## LaAuCuGa2 (space group Cmme)
GGA-PBEsol results
density of states within about 0.4 eV of the Fermi level: 0.546 states/eV per atom

## YbZnSn (space group P63mc, No. 186), (10-10)-oriented surface, film thickness 11.9 Å
r²SCAN results
work function: 4.52 eV

## SrPdBi2O6 (space group R3, No. 146)
GW (G₀W₀@r²SCAN) results
calculated widest gap near the Fermi level: 2.068 eV
calculated gap between filled and empty levels: 2.068 eV

## Nb2PtPd9 (space group P4/mmm, No. 123), neutral Pd vacancy (VPd) (site 3 of 4), calculated in a cell of 24 atoms
HSE results
density of states within about 0.4 eV of the Fermi level: 0.349 states/eV per atom

## Mg2Zn6S7Se (space group Cm, No. 8), neutral Mg vacancy (VMg) (site 2 of 2), 32-atom simulation cell, with respect to the elemental phases
r²SCAN+rVV10 results
remark: doubtful: it includes the strain energy of another functional's geometry
defect formation energy: 6.05 eV

## Cr2CO (space group Cmcm)
r²SCAN results
remark: doubtful: the cells may be in different spin or electronic states, so their differences needn't come from the stated change
density of states within about 0.4 eV of the Fermi level: 0.537 states/eV per atom
spin polarisation near the Fermi level: 67.38 %
largest spin moment on one atom: 2.668 μB

## MgPb3S2Se2 (space group R3m, No. 160), Ge-for-Pb substitution (GePb) (next to 6 S), 1-in-12 replacement
CAM-B3LYP results
calculated widest gap near the Fermi level: 3.136 eV
calculated gap between filled and empty levels: 3.136 eV

## K2YO6I (space group Fm-3m), (110) surface, 5.8 Å film
r²SCAN+D3(BJ) results
surface energy: 1.40 J/m²

## CoNi5 (space group P-6m2, No. 187), (11-20)-oriented surface, film thickness 6.1 Å
HSE results
remark: doubtful: it includes the strain energy of another functional's geometry
surface energy: 1.52 J/m²

## Ti2IrSi2 (space group P4/mbm, No. 127), (100)-oriented surface, film thickness 12.2 Å
GGA-PBEsol results
density of states within about 0.2 eV of the Fermi level: 0.542 states/eV per atom

## HfPtSe3Te (space group C2/m, No. 12), 2D form, 1-layer slab
LDA results
remark: doubtful
work function: 5.03 eV

## Ba2LaRuO6 (space group R-3), Sn substituting for Ru, 1 in 4
GGA-PBEsol results
remark: not the ground state
net spin moment of the cell: 8 μB
largest spin moment on one atom: 1.457 μB

## α-divanadium pentoxide, H-for-O substitution (H_O) (1-fold site), 1-in-20 replacement
vdW-DF results
calculated widest gap near the Fermi level: 1.463 eV
calculated gap between filled and empty levels: 0.000 eV
lab value: undoped V2O5 (Pmmn): band gap = 2.34 eV

## Nb3Au (space group P4/mmm), (110) surface, 9.5 Å film
HISS results
calculated band gap: 0.00 eV
lab value: bulk Nb3Au (phase not stated): band gap = 0 eV (a metal, no gap)

## Ag9Cu (space group Pmmm, No. 47)
r²SCAN results
volume: 16.7 Å³ per atom

## Co3Cu2 (space group R-3m, No. 166), (10-11)-oriented surface, film thickness 8.5 Å
GGA-PBEsol results
density of states within about 0.2 eV of the Fermi level: 0.876 states/eV per atom
spin polarisation near the Fermi level: -62.53 %
largest spin moment on one atom: 1.830 μB

## B11 TiAg (space group P4/nmm, No. 129), (101)-oriented surface, film thickness 13.5 Å
r²SCAN results
remark: doubtful
density of states within about 0.2 eV of the Fermi level: 0.691 states/eV per atom

## D011 nickel trialuminide, Fe-for-Al substitution (FeAl) (3-fold site), 1-in-24 replacement
r²SCAN+rVV10 results
density of states within about 0.4 eV of the Fermi level: 0.316 states/eV per atom
spin polarisation near the Fermi level: -6.88 %
net spin moment of the cell: 2.653 μB
largest spin moment on one atom: 2.704 μB

## Cu2PdCo4Pt (space group P4/mmm)
r²SCAN results
net moment: 1.07 μB per atom

## TiRuP (space group P-62m, No. 189), (10-10)-oriented surface, film thickness 21.5 Å
r²SCAN results
work function: 3.88 eV

## SrBiCuS2Se (space group Cmcm, No. 63)
r²SCAN results
lattice constant a: 4.041 Å
lattice constant b: 13.28 Å
lattice constant c: 10.76 Å
density: 5.786 g/cm³
mean distance to the nearest neighbour: 2.579 Å
mean distance from Se to its 2 nearest neighbours: 2.544 Å

## MnAu2Ag (space group I-4m2, No. 119)
SevenNet-l3i5 (machine-learned potential) results
remark: without LO-TO splitting
top optical phonon: 153 cm⁻¹

## Mg6PtGa2 (space group P31m, No. 157), Pb-for-Mg substitution (PbMg) (13-fold site), 1-in-36 replacement
BLYP results
remark: doubtful: it includes the strain energy of another functional's geometry
substitution energy: 0.49 eV

## VPd, (001)-oriented film, ~12 Å thick, outermost Pd replaced by Co
GGA-PBEsol results
mean distance to the nearest neighbour: 2.457 Å
height between the outermost atoms: 9.515 Å
distance from a replaced site to the nearest atom of the rest of the film: 2.381 Å